{"compound": "sapphire (Al2O3)", "system": "Al-site Sb (SbAl), total spin moment of 1 μB in the -1 charge state and 0 μB in the -2 charge state", "method": "DD-r2SCAN", "remark": "such values missed their lab check", "relaxation energy (charge -1, from the geometry of charge -2) [eV]": 1.65, "Huang Rhys factor (charge -1, from the geometry of charge -2)": 34, "effective phonon energy (charge -1, along the -1/-2 configuration coordinate) [meV]": 41, "relaxation energy (charge -2, from the geometry of charge -1) [eV]": 1.58, "Huang Rhys factor (charge -2, from the geometry of charge -1)": 32, "effective phonon energy (charge -2, along the -1/-2 configuration coordinate) [meV]": 42}
{"compound": "polar orthorhombic (Pca21) Hf0.5Zr0.5O2 with Al on 12.5% of the cation sites and W on 6.25% of the cation sites", "system": "fully relaxed, one Hf13Zr13Al4W2O64 special quasirandom structure (SQS), single-domain, x_1 along the long axis and x_3 along P, with P referenced to fluorite", "method": "DFT-LDA", "remark": "not checked against measurements", "piezoelectric constant e33 [C/m²]": -2.10, "piezoelectric constant e31 [C/m²]": -2.57, "piezoelectric constant e32 [C/m²]": -1.99, "piezoelectric constant e15 [C/m²]": -0.49, "piezoelectric constant e24 [C/m²]": 0.62}
{"compound": "dissociative electron attachment to gas-phase TiF4(AsH3) yielding F⁻ and TiF3(AsH3)", "method": "PBE0-D3(BJ)//ωB97X-D3(BJ)", "remark": "not checked against measurements", "thermochemical threshold energy at 0 K [eV]": 2.19}
{"compound": "the gas-phase reaction TaO(NH2)3 → TaO(NH2)2 + NH2", "method": "r2SCAN-D4//PBE0-D3(BJ)", "remark": "not checked against measurements; a structure keeps a stray imaginary mode", "bond dissociation enthalpy at 298 K [kJ/mol]": 412.6}
{"compound": "SiBr(CH3)3 adsorbed on Mo(110)", "method": "r2SCAN+rVV10//rev-vdW-DF2", "remark": "the same calculation in rev-vdW-DF2 missed its lab check", "adsorption energy (negative if bound) [eV]": -0.94, "formation energy (against CH4(g), SiH4(g), HBr(g) and H2(g)) [eV]": -1.26}
{"compound": "organosilica glass (SiCOH) with equimolar CH3 and Si (model composition Si22C22O33H66)", "system": "one Ar atom, at the limiting aperture of a single model cell, centered 1.78 Å from the closest atom of the undeformed glass, with a nearest contact of 2.56 Å from diffusant Ar to network H", "method": "PBE0-D3(BJ) on r2SCAN+rVV10 geometries", "remark": "not checked against measurements; the glass is a bond-switching model", "barrier to permeation (highest point of the easiest path through the glass, relative to the free gas) [eV]": 0.52, "barrier to diffusion (highest point of the easiest path through the glass, relative to the lowest site) [eV]": 0.63}
{"compound": "alpha-quartz SiO2", "system": "O self-interstitial neighboring Si-site Sn (O_i–Sn_Si), charge state +1, total spin 1/2, approximate point group C1", "method": "DD-PBE0 on HSE06 geometries", "net spin on all the O atoms [electrons]": 1.00, "net spin on all the Si atoms [electrons]": 0.00, "net spin on all the Sn atoms [electrons]": 0.00}
{"compound": "H/Si(111) (1 ML, one H on each top Si)", "system": "Cl atom (in ClF, which has no bond to the surface; bonded to F) of reacted ClF3 (split into ClF (with no bond to the surface) and 2 × F (on Si)), areal coverage of 0.87 per square nanometer", "method": "r2SCAN ΔSCF on r2SCAN+rVV10 geometries", "remark": "not checked against measurements; other products may be lower", "initial-state part of the Cl 2p3/2 shift (relative to Cl bonded to 3 F in gaseous ClF3) [eV]": -4.55}
{"compound": "elementary step *Si(CH3)2(OC(CF3)(CHC(CF3)(O))) → *Si(CH3)(OC(CF3)(CHC(CF3)(O))) + *CH3 over Ir(111)", "method": "optB88-vdW//rev-vdW-DF2", "remark": "the same calculation in rev-vdW-DF2 missed its lab check", "activation barrier from the adsorbed reactant [eV]": 0.49}
{"compound": "Al(C2H5)3* → Al(C2H5)2* + C2H5* on Al/Co-terminated CoAl(110)", "method": "optB88-vdW//rev-vdW-DF2", "remark": "the same calculation in rev-vdW-DF2 missed its lab check; no saddle, as the path falls straight to the products; the top lies below the separated reactants or products", "energy of the proposed path's top above the adsorbed reactant [eV]": -0.03, "energy of the proposed path's top relative to the gas-phase reactant [eV]": -1.71}
{"compound": "Ru(0001)-(2×2) with 0.25 ML of O in hcp sites", "system": "intact adsorbed SiH3(NMe2), areal coverage of 0.99 per square nanometer", "method": "r2SCAN on r2SCAN+rVV10 geometries", "remark": "at best metastable, as a reacted form is lower", "work function with the adsorbate [eV]": 4.29}
{"compound": "AlN", "system": "Al-site Mg neighboring Al-site B (MgAl–BAl), lowest formation energy configuration for each q", "method": "r2SCAN meta-GGA", "remark": "one charge would lose its carrier to a band; not checked against measurements", "transition level above valence band (+1/0) [eV]": -0.06, "pressure coefficient of the transition level's height above the valence band (+1/0) [meV/GPa]": -1, "pressure coefficient of the transition level's depth below the conduction band (+1/0) [meV/GPa]": 43}
{"compound": "Cu", "space_group": "Fm-3m", "system": "Ir on Cu's site", "method": "r2SCAN meta-GGA", "remark": "the same calculation in PBEsol missed its lab check", "relaxation volume [Å³]": 3.8, "slope of the formation energy with tensile biaxial strain in the (111) plane [meV/%]": -50, "slope of the formation energy with tensile strain under uniaxial stress along [100] [meV/%]": -7}
{"compound": "interstitial Cl in an Mo(110)-electroded amorphous SiO2 stack with an areal O excess of 1.8 nm⁻²", "system": "1.9 Å from the outermost atomic plane of the electrode at interface 1, 8.9×10¹³ cm⁻²", "method": "r2SCAN meta-GGA", "remark": "one site in one model; not checked against measurements", "formation energy at the electrode's Fermi level (against Cl2 molecules) [eV]": -2.90}
{"compound": "free pair of neutral silver and lutetium atoms", "system": "lowest state found, referenced to the free atoms", "method": "scalar-relativistic CCSD(T)", "remark": "not checked against measurements", "interaction energy (2.4 Å apart) [eV]": -1.701}
{"compound": "gas-phase dissociative ionization e⁻ + MoCl5(NHMe2) → MoCl5 + HNMe2⁺ + 2 e⁻", "method": "r2SCAN-D4//ωB97X-D3(BJ)", "remark": "not checked against measurements", "thermochemical threshold energy at 0 K [eV]": 9.07}
{"compound": "low-density amorphous InGaZnO4 (5.53 g/cm³)", "system": "In atom (with a share of the trapped electrons; neighbours O at 2.06, 2.11 and 2.14 Å; nearest metal In at 2.87 Å; 2.76 Å from the defect) at an O vacancy (charge 0; the missing O was bonded to 3 In and 1 Ga; nearest metals In at 2.2 Å, Ga at 2.2 Å, In at 2.4 Å, In at 2.8 Å and In at 3.0 Å)", "method": "LAK on r2SCAN geometries", "remark": "such values missed their lab check, which had only other elements; a learned potential made the glass", "quadrupole coupling C_Q of ¹¹⁵In [MHz]": -241, "field-gradient asymmetry η": 0.53}
{"compound": "bixbyite In2O3", "space_group": "Ia-3", "system": "C on O's site next to a vacancy of O, charge +1, spin 1/2, about C1 symmetry, nucleus: O with 4 In at 2.12 to 2.26 Å, 2.92 Å from the atom with the most spin", "method": "HSE06 hybrid DFT", "remark": "this charge is never the stable one", "isotropic ¹⁷O hyperfine coupling a [MHz]": -26.8, "axial ¹⁷O hyperfine coupling b (A∥ = a + 2b) [MHz]": -8.73, "quadrupole coupling eQVzz/h of ¹⁷O [MHz]": 1.86, "field-gradient asymmetry η": 0.77, "net spin on the atom (in its Voronoi cell) [electrons]": 0.049, "net s spin on the atom (in its PAW sphere) [electrons]": 0.003}
{"compound": "SiHMe3 adsorbed on bare β-Ga2O3(010)", "system": "associative (non-dissociative) adsorption at 0.73 nm⁻²", "method": "r2SCAN+rVV10", "remark": "the surface is metastable, as it has a lower form; at best metastable, as a reacted form is lower in r2SCAN+rVV10", "shortest bond from adsorbate H to surface Ga [Å]": 1.75, "largest change in Si-H bond length on adsorption [Å]": 0.056, "largest change in Si-C bond length on adsorption [Å]": -0.019}
{"compound": "CO3²⁻ dissolved in water", "system": "singlet; ligand, in any protonation state: carbonate", "method": "B3LYP-D4/C-PCM with 12 explicit outer waters", "mean number of hydrogen bonds donated to the outer waters": 0.0, "mean number of hydrogen bonds accepted from the outer waters": 7.7}
{"compound": "4-layer stack of BN in Ab Ca Ab Ba stacking", "system": "bottom-up stacking notation, uppercase anions", "method": "optB86b-vdW", "remark": "not checked against measurements", "valence band maximum relative to the vacuum above [eV]": -5.911, "conduction band minimum relative to the vacuum above [eV]": -1.676}
{"compound": "SiF2CH3* → CH3* + SiF2* on Ni/Si-terminated NiSi(111)", "method": "RPBE//rev-vdW-DF2", "remark": "not checked against measurements", "reaction energy (each species adsorbed separately) [eV]": -0.32}
{"compound": "amorphous In-Ga-Zn-O (In:Ga:Zn = 2:3:1)", "system": "Zn atom (bonded to 5 O; to 4 O without the defect; 3.55 Å from the defect) at interstitial H (charge +1; as a hydroxyl; nearest metals Ga at 2.4 Å, In at 2.6 Å, In at 2.9 Å, Zn at 3.0 Å and Ga at 3.1 Å)", "method": "r2SCAN meta-GGA", "remark": "not checked against measurements; a learned potential made the glass; includes a lasting rearrangement of the glass; without the cell's charged background, about 0.2 eV higher per unit of positive charge; with the core hole its sign may differ", "initial-state Zn 1s binding-energy shift (relative to its element's mean in the defect-free film) [eV]": -0.13, "initial-state Zn 1s binding-energy shift (relative to the same atom without the defect) [eV]": -0.26}
{"compound": "Cl-terminated Si0.5Ge0.5(100)-(2×1) surface with one Cl per dimer atom", "system": "etch step (*Si)SiCl3 + Cl(g) → *Si• + SiCl4(g) (Cl• breaking the last Si-Si back bond; once the site has reacted with 2 Cl2), simulation cell with a 1.22 nm² cross-section parallel to the surface", "method": "rev-vdW-DF2//r2SCAN+rVV10", "remark": "not checked against measurements; includes the strain of a crowded layer; one random arrangement of the alloy; other bonds change too", "desorption energy of the gaseous product [eV]": 0.30}